Computed values

formula  symmetry  system  theory  remark  result
Mg3ZnSn2Si2N8  C2  -  vdW-DF2  doubtful: it includes the strain energy of another functional's geometry  mixing enthalpy with respect to I-4 Mg2SnSiN4 and I-4 Zn2SnSiN4 -2.802 meV atom⁻¹
HfO2  -  (100) film, about 10 Å thick, with Se for the outermost O  r2SCAN+rVV10  -  ionization potential (IP) 5.60 eV